First-principles data

[HISS] V_O defect in the interface region of a-Y2O3 on a-SiO2, 0.7 Å deep in the a-Y2O3 layer measured from interface 1, bonded to 1 Si and 3 Y (remark: one site in one model; a nearby site is lower; a lower state of another sort isn't counted; the same calculation in HSE06 missed its lab check): (+1/0) charge transition level above the VBM of amorphous Y2O3 = 2.90 eV